First-principles data

orthorhombic Mo1 Nb1 (Cmmm, no. 65) by DFT-r2SCAN -> density ρ 9.398 g/cc, mean nearest-neighbor separation 2.770 angstrom, lattice parameter along the a axis 3.224 angstrom, length of lattice vector b 4.595 angstrom, cell parameter along the c axis 4.505 angstrom, shortest interatomic distance involving Mo 2.770 angstrom